Computed values

## AlIn (P4/mmm, no. 123)
r2SCAN results
remark: doubtful: it includes the strain energy of another functional's geometry
enthalpy of mixing ΔH_mix with respect to pure Fm-3m aluminum and Fm-3m indium: 200.1 meV/atom